DFT results

compound	space group	theory	density ρ [g/cm³]	average nearest-neighbor distance [Å]	a-axis lattice constant [Å]	unit-cell parameter c [Å]	mean Nb-site bond distance (CN = 14) [Å]
Nb<sub>5</sub>Cr<sub>4</sub>	I4/mmm	r²SCAN	8.246	2.625	9.370	3.085	2.892